Hg2Zn2STe3 (space group Cm); HSE12; calculated band-gap energy 0.91 eV
In3Au (space group Fm-3m); PBEsol+SOC; calculated band-gap energy 0.00 eV
FeRhPd(110) surface (space group P4/nmm), 3.8 Å thick layer; HSE12; calculated band-gap energy 0.00 eV
Y4BiS3 (space group Cmmm); PBEsol; calculated band-gap energy 0.00 eV
MgSc3Pd2(110) surface (space group P4/mmm), 9.5 Å thick layer; HSE06; calculated band-gap energy 0.00 eV
Ag6P2TeS7 (space group Pm); r2SCAN; calculated band-gap energy 1.19 eV
MgPdGa(10-10) surface (space group P-62m), 21.3 Å thick layer; r2SCAN+SOC; calculated band-gap energy 0.00 eV
Zr2Ti2N3 (space group C2/m), (001) surface, 5.1 Å film; PBEsol; calculated band-gap energy 0.00 eV
CaZnAs(010) surface (space group C2/m), 12.6 Å thick layer; HISS; calculated band-gap energy 1.04 eV
FePt2Ni8, (100) surface slab, about 12 Å thick, orientation given in the ordered crystal's axes, with cobalt in place of the outermost platinum; HSE06; calculated band-gap energy 0.00 eV
Ba3LaS4 (space group P2/c); HISS; calculated band-gap energy 0.00 eV
Ni2CuAl2(11-20) surface (space group P3m1), 5.9 Å thick layer; r2SCAN; calculated band-gap energy 0.00 eV